Q: What does DFT (PBEsol) give for RuFe2Ni3 (space group P4/mmm)?
A: The atomic volume is 11 Å³ per atom.

Task: estimate the r2SCAN+rVV10 result for zincblende indium monoantimonide(1 1 0) (t_film = 6.9 Å).
Answer: calculated lowest direct band-gap energy E_dir 1.027 eV
Experiment gives bulk InSb (ZnS type, F-43m) a band gap of 0.17 eV (298 K).

Task: estimate the HSE06 hybrid DFT result for the (010) surface of TaVO5 (space group P21/m) (7.4 Å film).
Answer: calculated lowest direct band-gap energy E_dir 3.189 eV

Q: What does PET-OMat-S+D3(BJ) (machine-learned potential) give for ordered In0.5Ga0.5N(11-20) (space group R3m) (t_film = 10.2 Å)?
A: The E_surf is 1.6 J/m^2.

Q: What does MS2 give for the (100) surface of Ga2PAs (space group Pmn21) (7.9 Å film)?
A: The ionization potential (IP) is 5.6 eV.

Q: What does DFT (PBE) give for CaAl2Ge2(11-20) (space group P-3m1) (t_film = 4.2 Å)?
A: The electron affinity (EA) is 3.6 eV.

Q: What does r2SCAN+D3(BJ) give for a free-standing 2D crystal of ScHO2 (space group Cmc21) (thickness 1 layer)?
A: The electron effective mass m* is 0.83 mₑ.

Task: estimate the PBE0@PBE result for ordered In0.8Ga0.2P (space group Imm2).
Answer: calculated energy band gap 2.1 eV
As measured, In0.8Ga0.2P (alloy, F-43m) has a band gap of 1.54 eV (single crystal, 300 K, direct, absorption).

Task: estimate the r2SCAN+rVV10 result for a neutral V_Ti center (5-fold site) in BaCaTi2O6 (space group P4mm) (periodic cell with 30 atoms) (remark: doubtful: the moment doesn't fit the electron count, so bands are partly filled on this k-mesh).
Answer: total magnetic moment per cell 3.875 μ_B and highest spin moment of any atom 0.952 μ_B

Q: What does DFT (PBE) give for fcc indium metal?
A: The N(E) within ~0.4 eV of EF is 0.479 states/eV per atom.

Q: What does DFT (PBEsol) give for Ba2Sr3Ta2Nb2O15 (space group P3m1)?
A: The theoretical density is 6.777 g/cc, the mean nearest-neighbour (NN) spacing is 2.063 angstrom, the a-axis length is 5.694 angstrom, the lattice constant c is 11.57 angstrom, the average bond length from Ba to its 12 closest atoms is 2.857 angstrom and the average bond length from Sr to its 12 closest atoms is 2.855 angstrom.

Q: What does MACE-MPA-0 (machine-learned potential) give for body-centered tetragonal zinc monoxide(1 1 0) (t_film = 17.6 Å)?
A: The E_surf is 0.9 J/m^2.